Simulation summary

According to DFT-r2SCAN, the Mössbauer hyperfine parameters of 193Ir in IrNi2 [C2/m, No. 12] has a δ_IS (Ir, rel. to Ir metal) of 0.68 mm/s.
At the DFT-r2SCAN level, the 193Ir Mössbauer spectrum of CaIr2Al9 [P6/mmm] shows a δ_IS (Ir, rel. to Ir metal) of 1.06 mm/s.
At the DFT-r2SCAN level, the Mössbauer hyperfine parameters of 193Ir in Sn2PdIrLa [P4/nmm, No. 129] shows a δ_IS (Ir, rel. to Ir metal) of 0.21 mm/s.
According to DFT-r2SCAN, the Mössbauer hyperfine parameters of 193Ir in IrRu7O16 [Immm, No. 71] has a δ_IS (Ir, rel. to Ir metal) of -0.70 mm/s.
According to DFT-r2SCAN, the Mössbauer hyperfine parameters of 193Ir in IrBaAsF [P4/nmm, No. 129] has a δ_IS (Ir, rel. to Ir metal) of -0.94 mm/s.
According to DFT-r2SCAN, the 193Ir Mössbauer spectrum of Mg4IrPd2 [R-3m] has a δ_IS (Ir, rel. to Ir metal) of -0.09 mm/s.
At the DFT-r2SCAN level, the Mössbauer hyperfine parameters of 193Ir in Pt3Ir [R-3m, No. 166] shows a δ_IS (Ir, rel. to Ir metal) of -0.34 mm/s.
At the DFT-r2SCAN level, the Mössbauer hyperfine parameters of 193Ir in IrMoTa2 [Fm-3m, No. 225] shows a δ_IS (Ir, rel. to Ir metal) of 1.11 mm/s and an Ir Mössbauer ΔE_Q of 0.00 mm/s.
According to DFT-r2SCAN, the Mössbauer hyperfine parameters of 193Ir in InPdIrHf [F-43m, No. 216] has a δ_IS (Ir, rel. to Ir metal) of 0.74 mm/s and an Ir Mössbauer ΔE_Q of 0.00 mm/s.
According to DFT-r2SCAN, the Mössbauer hyperfine parameters of 193Ir in CuIrGd [Imma, No. 74] has a δ_IS (Ir, rel. to Ir metal) of 0.96 mm/s.
According to DFT-r2SCAN, the Mössbauer hyperfine parameters of 193Ir in AlTaIr2 [P4/mmm, No. 123] has a δ_IS (Ir, rel. to Ir metal) of 0.42 mm/s.
At the DFT-r2SCAN level, the Mössbauer hyperfine parameters of 193Ir in IrRhMgO6 [P-31c, No. 163] shows a δ_IS (Ir, rel. to Ir metal) of 0.40 mm/s.
At the DFT-r2SCAN level, the Mössbauer hyperfine parameters of 193Ir in PdIrSr4 [C2/c, No. 15] shows a δ_IS (Ir, rel. to Ir metal) of 1.80 mm/s.
At the r2SCAN+rVV10 level, the Mössbauer hyperfine parameters of 193Ir in IrSrSb [C2/m, No. 12] shows a δ_IS (Ir, rel. to Ir metal) of -0.20 mm/s.
At the DFT-r2SCAN level, the Mössbauer hyperfine parameters of 193Ir in SnIr2Si2 [I4/mmm, No. 139] shows a δ_IS (Ir, rel. to Ir metal) of 0.89 mm/s.
According to DFT-r2SCAN, the Mössbauer hyperfine parameters of 193Ir in CuPdIrLa2 [P4/nmm, No. 129] has a δ_IS (Ir, rel. to Ir metal) of 3.56 mm/s.
At the DFT-r2SCAN level, the Mössbauer hyperfine parameters of 193Ir in Ir2TiMg [Fm-3m, No. 225] shows a δ_IS (Ir, rel. to Ir metal) of 0.57 mm/s and an Ir Mössbauer ΔE_Q of 0.00 mm/s.
According to DFT-r2SCAN, the Mössbauer hyperfine parameters of 193Ir in IrRhCr [I4mm, No. 107] has a δ_IS (Ir, rel. to Ir metal) of 0.93 mm/s.
According to DFT-r2SCAN, the Mössbauer hyperfine parameters of 193Ir in SnIrMg [Pnma, No. 62] has a δ_IS (Ir, rel. to Ir metal) of -0.40 mm/s.
According to DFT-r2SCAN, the Mössbauer hyperfine parameters of 193Ir in Ir2Fe [P-3m1, No. 164] has a δ_IS (Ir, rel. to Ir metal) of 0.33 mm/s.
According to DFT-r2SCAN, the Mössbauer hyperfine parameters of 193Ir in IrVNb2 [Ama2, No. 40] has a δ_IS (Ir, rel. to Ir metal) of 1.87 mm/s.
At the DFT-r2SCAN level, the Mössbauer hyperfine parameters of 193Ir in Ir2Ni8Ge [C2/m, No. 12] shows a δ_IS (Ir, rel. to Ir metal) of 0.81 mm/s.
At the DFT-r2SCAN level, the Mössbauer hyperfine parameters of 193Ir in Pt3Ir2La8 [C2/m, No. 12] shows a δ_IS (Ir, rel. to Ir metal) of 3.67 mm/s.
According to DFT-r2SCAN, the 193Ir Mössbauer spectrum of CaIrIn3 [Pnma] has a δ_IS (Ir, rel. to Ir metal) of -0.25 mm/s.